First-principles data

Formula & System & Functional & Remark & Distance from C to its nearest bonded F neighbour [angstrom] & Maximum C–F bond length [angstrom] & d(C–C) [angstrom] & z − z(top heavy atom of the adsorbate-free surface) [angstrom] \\
\hline
wurtzite ZnO(101̄0) face after fluorination to 11.9 F atoms per nm² & C atom (in C5HF6O2; bonded to 3 F and C; one of 2 alike) of reacted hexafluoroacetylacetone (enol) (split into C5HF6O2 (on Zn) and H (on O)), coverage = 0.75/nm2 & r²SCAN+rVV10 & the surface is metastable, as it has a lower form; other products may be lower & 1.33 & 1.34 & 1.54 & 1.8 \\